First-principles data

* loss of one H atom from adsorbed CHC to the Ru(10-15) surface, leaving C2* and H*, at an oxygen precoverage of 8.9 atoms per nm², 1.35 nm² of surface per periodic cell: harmonic transition-state theory on optB88-vdW//rev-vdW-DF2 (remark: the same calculation in rev-vdW-DF2 missed its lab check on clean surfaces' barriers; the layer rearranges into a higher form than its reference, and a lower one may exist; the search may have missed a lower arrangement of the layer) log10 of the forward rate constant in s⁻¹ at 200 °C 4.2, log10 of the forward rate constant in s⁻¹ at 300 °C 5.8, log10 of the forward rate constant in s⁻¹ at 400 °C 6.9, log10 of the reverse rate constant in s⁻¹ at 300 °C, per site at unit coverages 11.9
* *SiHF₂ → *SiHF + *F over Ir(100): harmonic transition-state theory on rev-vdW-DF2 (remark: this method missed its lab check on barriers; only an estimate, as no saddle converged; further bonds break past the saddle) log10 of the forward rate constant in s⁻¹ at 200 °C 5.8, log10 of the forward rate constant in s⁻¹ at 300 °C 7.1, log10 of the forward rate constant in s⁻¹ at 400 °C 8.0, log10 of the reverse rate constant in s⁻¹ at 300 °C, per site at unit coverages 13.1
* the reaction HfH(NH)Cl* → HfH(NH)* + Cl* on Hf/N-terminated HfN(100): harmonic transition-state theory on rev-vdW-DF2 (remark: this method missed its lab check on barriers) log10 of the forward rate constant in s⁻¹ at 200 °C 2.6, log10 of the forward rate constant in s⁻¹ at 300 °C 4.4, log10 of the forward rate constant in s⁻¹ at 400 °C 5.7, log10 of the reverse rate constant in s⁻¹ at 300 °C, per site at unit coverages 8.4
* H₂* → 2 H* on Ni/Si-terminated NiSi(111) at 6.9 Cl nm⁻² precoverage, 1.16 nm² of surface per periodic cell: harmonic transition-state theory on rev-vdW-DF2 (remark: this method missed its lab check on clean surfaces' barriers; DFT didn't follow the whole path) log10 of the forward rate constant in s⁻¹ at 200 °C 4.5, log10 of the forward rate constant in s⁻¹ at 300 °C 5.5, log10 of the forward rate constant in s⁻¹ at 400 °C 6.2, log10(sr) at 300 °C, with sr the reactive sticking coefficient without blocking by the layer -6.1
* the reaction TiCl4* + Si* → TiCl3* + SiCl* on Si/Ti-terminated Ti5Si3(0001): harmonic transition-state theory on r2SCAN+rVV10//rev-vdW-DF2 (remark: the same calculation in rev-vdW-DF2 missed its lab check on barriers; run without spin, with rev-vdW-DF2's change with spin added; the program warned about an electronic state; only an estimate, as no saddle converged) lg(kf/s⁻¹) at 200 °C, site-normalised, unit coverages 5.0, lg(kf/s⁻¹) at 300 °C, site-normalised, unit coverages 6.4, lg(kf/s⁻¹) at 400 °C, site-normalised, unit coverages 7.3, log10 of the reverse rate constant in s⁻¹ at 300 °C, per site at unit coverages -1.1
* the reaction MoCp(CO)2(NO)* → Mo(CO)2(NO)* + (Cp)* on Mo(110) precovered with 6.8 O per nm², 1.75 nm² cell: harmonic transition-state theory on r2SCAN+rVV10//rev-vdW-DF2 (remark: the same calculation in rev-vdW-DF2 missed its lab check on clean surfaces' barriers; an adsorbed state may be short-lived; DFT didn't follow the whole path; the saddle is mainly another motion than the bond's breaking; may be too fast, as any rise to the separated fragments isn't counted) log10 of the forward rate constant in s⁻¹ at 200 °C -24.1, log10 of the forward rate constant in s⁻¹ at 300 °C -17.5, log10 of the forward rate constant in s⁻¹ at 400 °C -12.8
* the reaction SiH3N(CH3)2* → N(CH3)2* + SiH3* on Si-terminated PtSi(011) (axes b < a < c) precovered with 15.8 Si per nm², 1.58 nm² cell: harmonic transition-state theory on RPBE//rev-vdW-DF2 (remark: the surface itself rearranges; the search may have missed a lower arrangement of the layer; DFT didn't follow the whole path; may be too fast, as any rise to the separated fragments isn't counted) log10 of the forward rate constant in s⁻¹ at 200 °C 8.9, log10 of the forward rate constant in s⁻¹ at 300 °C 9.5, log10 of the forward rate constant in s⁻¹ at 400 °C 9.9, log10 of the probability of reaction per surface impingement from the gas at 300 °C -10.0
* CCHCHCC* dissociation into CHCHC* + C2* on ScSi(010) with a mixed Sc/Si termination (c < a < b): harmonic transition-state theory on rev-vdW-DF2 (remark: this method missed its lab check on barriers) log10 of the forward rate constant in s⁻¹ at 200 °C 3.1, log10 of the forward rate constant in s⁻¹ at 300 °C 4.9, log10 of the forward rate constant in s⁻¹ at 400 °C 6.1, log10 of the reverse rate constant in s⁻¹ at 300 °C, per site at unit coverages 2.5
* Rh(acac)3* → Rh(CH₃C(O)CHC(CH₂)O)(acac)2* + H* on Rh(100), acac: acetylacetonate: harmonic transition-state theory on RPBE//rev-vdW-DF2 (remark: the reactant is unbound in this method, so this means little) log10 of the forward rate constant in s⁻¹ at 200 °C 9.0, log10 of the forward rate constant in s⁻¹ at 300 °C 9.7, log10 of the forward rate constant in s⁻¹ at 400 °C 10.2
* Al(CH₃)Cl(ads) → Al(CH₃)(ads) + Cl(ads) on Al/Cu-terminated θ-CuAl₂(101): harmonic transition-state theory on RPBE//rev-vdW-DF2 log10 of the forward rate constant in s⁻¹ at 200 °C 9.0, log10 of the forward rate constant in s⁻¹ at 300 °C 9.5, log10 of the forward rate constant in s⁻¹ at 400 °C 9.8, log10 of the reverse rate constant in s⁻¹ at 300 °C, per site at unit coverages 8.7
* dissociation of adsorbed SiH₃CH₃ into SiH₂CH₃* and H* on Si-terminated Mo₃Si(110) bearing 3.0 CO per nm², 1.35 nm² of surface per periodic cell: harmonic transition-state theory on rev-vdW-DF2 (remark: this method missed its lab check on clean surfaces' barriers) log10 of the forward rate constant in s⁻¹ at 200 °C 11.0, log10 of the forward rate constant in s⁻¹ at 300 °C 11.3, log10 of the forward rate constant in s⁻¹ at 400 °C 11.5, log10 of the reverse rate constant in s⁻¹ at 300 °C, per site at unit coverages 10.2, log10(sr) at 300 °C, with sr the reactive sticking coefficient without blocking by the layer 0.0
* the reaction vtms* → Si(CH3)3* + CH2CH* on Al/Cu-terminated η2-CuAl(001) (axes b < c < a), vtms: vinyltrimethylsilane, SiC5H12: harmonic transition-state theory on r2SCAN+rVV10//rev-vdW-DF2 (remark: the same calculation in rev-vdW-DF2 missed its lab check on barriers) log10 of the forward rate constant in s⁻¹ at 200 °C -5.8, log10 of the forward rate constant in s⁻¹ at 300 °C -2.5, log10 of the forward rate constant in s⁻¹ at 400 °C -0.2, log10 of the reverse rate constant in s⁻¹ at 300 °C, per site at unit coverages 4.9, log10 of the probability of reaction per surface impingement from the gas at 300 °C -6.2
* splitting of adsorbed dimethyl(cyclopentadienyl)aluminium into methyl(cyclopentadienyl)aluminium and CH₃, all adsorbed, on the mixed Al/Ir termination of IrAl(110): harmonic transition-state theory on optB88-vdW//rev-vdW-DF2 (remark: the same calculation in rev-vdW-DF2 missed its lab check on barriers; an adsorbate's ring lies on the surface, and has nearly left its metal; close to its periodic image, so may depend on the cell's size) log10 of the forward rate constant in s⁻¹ at 200 °C 9.3, log10 of the forward rate constant in s⁻¹ at 300 °C 10.0, log10 of the forward rate constant in s⁻¹ at 400 °C 10.4, log10 of the reverse rate constant in s⁻¹ at 300 °C, per site at unit coverages 6.3
* CH₂NH(ads) → CH₂(ads) + NH(ads) on mixed-terminated (Co/Si) CoSi₂(110): harmonic transition-state theory on optB88-vdW//rev-vdW-DF2 (remark: the same calculation in rev-vdW-DF2 missed its lab check on barriers) log10 of the forward rate constant in s⁻¹ at 200 °C 3.2, log10 of the forward rate constant in s⁻¹ at 300 °C 4.9, log10 of the forward rate constant in s⁻¹ at 400 °C 6.1, log10 of the reverse rate constant in s⁻¹ at 300 °C, per site at unit coverages -2.1, log10 of the probability of reaction per surface impingement from the gas at 300 °C 0.0
* elementary step AlHCl* + * → AlH* + Cl* on Ni₂Al₃(10-11) with Al termination: harmonic transition-state theory on RPBE//rev-vdW-DF2 log10 of the forward rate constant in s⁻¹ at 200 °C 8.3, log10 of the forward rate constant in s⁻¹ at 300 °C 9.0, log10 of the forward rate constant in s⁻¹ at 400 °C 9.5, log10 of the reverse rate constant in s⁻¹ at 300 °C, per site at unit coverages 7.5
* reaction RhCl(CO)2* → RhCl(CO)* + CO* on Si-terminated MnP-type RhSi(011) (axes b < a < c) precovered with 12.6 H per nm², 1.58 nm² of surface per periodic cell: harmonic transition-state theory on rev-vdW-DF2 (remark: this method missed its lab check on clean surfaces' barriers; the layer rearranges into a higher form than its reference, and a lower one may exist; it may split as it lands; the barrier may be too high, as the path starts above the reactants' lowest state; the saddle has no imaginary mode on a rigid slab; may be too fast, as any rise to the separated fragments isn't counted) log10 of the forward rate constant in s⁻¹ at 200 °C -1.7, log10 of the forward rate constant in s⁻¹ at 300 °C 0.7, log10 of the forward rate constant in s⁻¹ at 400 °C 2.5